Q: What does B2GP-PLYP-D3(BJ)//ωB97X-D3(BJ) give for the gas-phase ion-pair formation e⁻ + Ga(iPr) → Ga⁺ + iPr⁻ + e⁻ (remark: not checked against measurements)?
A: The thermochemical threshold E_th(0 K) is 8.55 eV.

Q: What does DFT-r2SCAN give for an isolated 1.84 nm thick (110) slab of intermetallic CuAl2 (I4/mcm) (17-atomic-layer slab with two Al-terminated surfaces, each cleaved 1.35 Å above the underlying Al layer, top side carrying an ordered F adlayer of 4.9 × 10¹⁴ atoms/cm²) (remark: not checked against measurements)?
A: The [E(slab + n F) − E(slab) − (n/2) E(F2)]/n without ZPE is -4.85 eV.

Task: estimate the r²SCAN+rVV10 result for polar orthorhombic (Pca21) Hf0.5Zr0.5O2 ((001) film at -1% biaxial strain, one quasi-random Hf16Zr16O64 cell, uniform polarization reversal with the polar and spacer layers swapping roles).
Answer: cell volume per cation at the saddle point 33.10 Å^3 and calculated energy gap (at the transition state) 4.90 eV

Task: estimate the r²SCAN+rVV10//PBE0-D3(BJ) result for the gas-phase reaction H2O2 → H2 + O2 (remark: not checked against measurements).
Answer: ΔH_298K of reaction 100.8 kJ mol⁻¹

Q: What does r²SCAN+rVV10 give for the originally adsorbate-free (111) facet of bixbyite In2O3 after an uptake of 10.1 HF per nm² (surface unit cell of 1.78 nm²) (remark: a rebuilt layer, which a real surface needn't reach)?
A: The back bonds broken per computational cell is 13.

Task: estimate the binary-encounter-Bethe (BEB) theory on Hartree-Fock orbitals with an ωB97M-V threshold result for gaseous SiEt(NMe2) (name: (dimethylamido)(ethyl)silicon) (remark: not checked against measurements).
Answer: total ionization cross section at an incident electron energy of 8 eV 0.0396 Å², total ionization cross section at an incident electron energy of 10 eV 0.709 Å², total ionization cross section at an incident electron energy of 12 eV 1.53 Å², total ionization cross section at an incident electron energy of 15 eV 3.11 Å², total ionization cross section at an incident electron energy of 20 eV 6.72 Å² and total ionization cross section at an incident electron energy of 30 eV 12.0 Å²

Q: What does HSE06 on r²SCAN+rVV10 geometries give for non-polar orthorhombic (Pbcn) HfO2 with Zr on 75% of the cation sites, with the dopants filling adjacent cation planes in turn, normal to the polar phase's b axis (no external stress, supercell composition Zr24Hf8O64)?
A: The calculated energy gap (counting any defect levels) is 6.27 eV.

Task: estimate the RPBE//rev-vdW-DF2 result for C2H4(ads) → CH2CH(ads) + H(ads) on the Ru(0001) surface.
Answer: forward activation barrier from the adsorbed reactant 0.30 eV and E_TS − E(gas-phase reactant) -0.23 eV